First-principles data

Formula, Space group, System, Theory, Remark, Energy of formation [eV]
ordered Sn₀.₇₅Si₀.₂₅O₂, No. 65, "neutral O vacancy defect (next to 3 Sn), 24-atom cell, μi = μi(pure element)", PBE, -, 3.57
Ga₃PAs₂, No. 156, "neutral P vacancy defect, 24-atom cell, μi = μi(pure element)", PBE+D3(BJ), doubtful, 3.01